A (112̄4)-oriented surface of BaCl₂ in P6₃/mmc was studied in r2SCAN+rVV10, where its E_vac − E_VBM equals 6.8 eV. Within r2SCAN+rVV10, a (0001)-oriented surface of Sb₂Po₂S in R3̄m is found to have an E_vac − E_VBM of 4.7 eV. Within r2SCAN+rVV10, a (0001)-oriented surface of Sb₂Te₃ in P3̄m1 is found to have an E_vac − E_VBM of 5.1 eV. Within r2SCAN+rVV10, the (110) surface of Al2GeS in I-42d is found to have an E_vac − E_VBM of 5.2 eV. A (112)-oriented surface of LaMoO₃ in Pnma was studied in r2SCAN meta-GGA, where its E_vac − E_VBM equals 3.4 eV. Within r2SCAN meta-GGA, a (210)-oriented surface of NaSrP in Pnma is found to have an E_vac − E_VBM of 3.8 eV. A (102)-oriented surface of MgBeTe₂ in I4̄2d was studied in r2SCAN+rVV10, where its E_vac − E_VBM equals 5.8 eV. Within r2SCAN+rVV10, the (110) surface of Sr2HfS4 in I-42d is found to have an E_vac − E_VBM of 5.0 eV. A (101)-oriented surface of CsInO₂ in I4̄2d was studied in r2SCAN+rVV10, where its E_vac − E_VBM equals 3.6 eV. A (110)-oriented surface of CuBS₂ in Pmc2₁ was studied in r2SCAN meta-GGA, where its E_vac − E_VBM equals 5.3 eV. A (213̄1)-oriented surface of Sc₆SbO₁₂ in R3̄ was studied in r2SCAN meta-GGA, where its E_vac − E_VBM equals 6.4 eV. A (101̄0)-oriented surface of NaBaP in P6₃/mmc was studied in r2SCAN meta-GGA, where its E_vac − E_VBM equals 2.1 eV. Within r2SCAN+rVV10, a (010)-oriented surface of In₈P₆S₃ in Imm2 is found to have an E_vac − E_VBM of 5.5 eV. Within r2SCAN meta-GGA, a (001)-oriented surface of BaFe₂As₂ in I4/mmm is found to have an E_vac − E_VBM of 1.2 eV. A (110)-oriented surface of BeSc₂SiO₆ in P2₁/c was studied in r2SCAN meta-GGA, where its E_vac − E_VBM equals 6.5 eV. A (010)-oriented surface of Bi₂Mn₄O₉ in C2/c was studied in r2SCAN meta-GGA, where its E_vac − E_VBM equals 4.7 eV. Within r2SCAN meta-GGA, a (0001)-oriented surface of Al₃CrO₆ in R3̄ is found to have an E_vac − E_VBM of 5.5 eV. Within r2SCAN meta-GGA, the (010) surface of BiPO4 in C2/c is found to have an E_vac − E_VBM of 6.4 eV. A (100)-oriented surface of monoclinic Ga₂O₃ was studied in r2SCAN meta-GGA, where its E_vac − E_VBM equals 7.3 eV. Within r2SCAN meta-GGA, a (010)-oriented surface of K₂Na₂VMo₃O₁₂ in Cc is found to have an E_vac − E_VBM of 2.5 eV. The (0001) surface of Sn2Sb2Se5 in P-3m1 was studied in r2SCAN+rVV10, where its E_vac − E_VBM equals 5.3 eV. A (001)-oriented surface of K₂SrTc₂O₅F₂ in I4/mmm was studied in r2SCAN meta-GGA, where its E_vac − E_VBM equals 2.0 eV. A (001)-oriented surface of Rb₂CdOF₂ in Immm was studied in r2SCAN meta-GGA, where its E_vac − E_VBM equals 4.2 eV. Within r2SCAN meta-GGA, a (110)-oriented surface of AlPO₄ in I4̄ is found to have an E_vac − E_VBM of 8.5 eV. The (001) surface of CsK2CuGe4 in Pnma was studied in r2SCAN meta-GGA, where its E_vac − E_VBM equals 1.5 eV. Within r2SCAN+D4, a (131)-oriented surface of La₄SbO₄I in Cmmm is found to have an E_vac − E_VBM of 3.4 eV. A (101)-oriented surface of Mg₂SiO₄ in Pnma was studied in r2SCAN meta-GGA, where its E_vac − E_VBM equals 5.6 eV. A (010)-oriented surface of RhPS in Pca2₁ was studied in r2SCAN+rVV10, where its E_vac − E_VBM equals 5.7 eV. Within r2SCAN meta-GGA, a (101̄)-oriented surface of Tl₂RaGeTe₄ in P2₁/c is found to have an E_vac − E_VBM of 5.2 eV. Within r2SCAN meta-GGA, a (211)-oriented surface of BaSrRe₂O₆ in Fm3̄m is found to have an E_vac − E_VBM of 3.4 eV. Within r2SCAN meta-GGA, a (100)-oriented surface of FeGa₂Ge in P4₂nm (no spin) is found to have an E_vac − E_VBM of 4.4 eV. Within r2SCAN meta-GGA, the (2-1-13) surface of LaMoN3 in R-3 is found to have an E_vac − E_VBM of 4.5 eV.